r2SCAN gives a random alloy of Cr0.5Mn0.5B4 [Pnnm, no. 58] an avg. NN spacing (Cr–B) of 2.16 Å and an avg. NN spacing (Mn–B) of 2.15 Å.
r2SCAN+rVV10 gives HfS2Br2 [P-1, no. 2] an atomic volume of 26 Å^3/atom.
HSE06 gives the (Vac_Ge + As_Si) complex in zinc-blende SiGe [F-43m, no. 216] (an ordered alloy) (remark: As_Si–v_Ge(0) can rearrange into a lower defect; As_Si–v_Ge(-1) can rearrange into a lower defect) a (0/-) CTL above the VBM of 0.39 eV and a (0/-) CTL below the CBM of 0.70 eV.
r2SCAN predicts that the (O_N + O_N) complex in Si2N2O (disilicon dinitride oxide) [Cmc21, no. 36] has a binding energy Eb (> 0 is attractive) for (O_N-O_N)[2+] formed from O_N[+] + O_N[+] of -0.86 eV and a binding energy Eb (> 0 is attractive) for (O_N-O_N)[2-] formed from O_N[-] + O_N[-] of 0.57 eV.
r2SCAN gives the (001) face of MgNi2Sn2 [Pmmn, no. 59] (terminated by half a layer of Ni, with Sn beneath) a vacuum work function of 4.5 eV.
r2SCAN with HSE06 band edges gives O_As in chalcopyrite GaAlAs2 a (+/-) CTL above the VBM of 1.10 eV, a (+/-) CTL below the CBM of 0.97 eV, a (-/2-) CTL above the VBM of 1.98 eV and a (-/2-) CTL below the CBM of 0.10 eV.
r2SCAN+rVV10 predicts that the (010) face of HgCdTe2 [Cm, no. 8] (HgCdTe2-terminated, with HgCdTe2 beneath, from the bulk band edges) has an ionization energy of 5.2 eV.
r2SCAN+rVV10 with HSE06 band edges gives Vac_Sb in SbS2 [C2/m, no. 12] (site 4i at 0.12 0 0.41, in the growth that favours it most) a defect formation enthalpy with the Fermi energy at midgap of 1.16 eV.
r2SCAN gives the (10-10) face of VSe (vanadium(II) selenide) [P63/mmc, no. 194] (Se-terminated, with 2 V beneath) an E − E_VBM of occupied surface states of 0.14 eV, an unoccupied surface-state depth (Ec − Ess) of 0.19 eV and an average surface stress (fxx + fyy)/2 (positive in tension) of 0.8 N/m.
r2SCAN with HSE06 band edges predicts that Al on Si's site in Ru2Si3 [Pbcn] (site 8d at 0.18 0.06 0.59, in the growth that favours it most) has a defect formation energy of the 0 charge state for EF at the valence band edge of 0.83 eV and a defect formation energy of the -1 charge state for EF at the valence band edge of 0.83 eV.
r2SCAN gives the (100) face of Li4P2O8·4H2O [P21/c, no. 14] (H-terminated, with LiO beneath, from the bulk band edges) a conduction band minimum below the vacuum level of 1.4 eV.
r2SCAN+rVV10 predicts that CeBiNSe2 [P4/nmm, no. 129] has an exfoliation energy of 33.6 meV Å⁻², a per-atom exfoliation energy of 55 meV/atom, an IE (monolayer) of 5.24 eV and a χ (monolayer) of 4.23 eV.